DFT results

| formula | case | method | remark | oxygen-17 quadrupolar coupling C_Q [MHz] |
|---|---|---|---|---|
| low-density amorphous structure of InGaZnO$_4$ at 5.53 grams per cubic centimetre | O atom (bonded to 1 In, 1 Ga and 1 Zn; 3.73 Å from the defect) at interstitial H (charge +1; as a hydroxyl; nearest metals Zn at 2.3 Å, Ga at 2.5 Å, In at 2.6 Å, Zn at 2.8 Å and In at 2.9 Å) | HSE06 on r2SCAN geometries | such values missed their lab check; a learned potential made the glass | 5.51 |
| amorphous indium gallium zinc oxide with an atomic ratio of In:Ga:Zn = 2:1:2 | O atom (bonded to 2 In, 1 Ga and 1 Zn at 1.85 to 2.31 Å), quenched sample no. 2, free of defects | LAK on r2SCAN geometries | such values missed their lab check; a learned potential made the glass | 2.68 |